Task: estimate the r2SCAN meta-GGA result for Pt2Cu3Ga2 in R3m (ε_[0001] = +1.5%, uniaxial).
Answer: lattice parameter along the a axis 2.772 angstrom, c lattice constant 43.94 angstrom, volumetric mass density 12.27 g/cm^3, mean distance to the closest neighbouring atom 2.614 angstrom, shortest center-to-vertex distance in the Ga coordination polyhedron 2.581 angstrom and distance from Ga to its farthest first-shell neighbor 2.772 angstrom

Q: What does r2SCAN meta-GGA give for Nb5Mn4Ru in P4/mmm (remark: doubtful: two programs disagree under PBEsol)?
A: The refractive index n (λ = 589 nm) is 5.209 and the k (589 nm) is 4.018.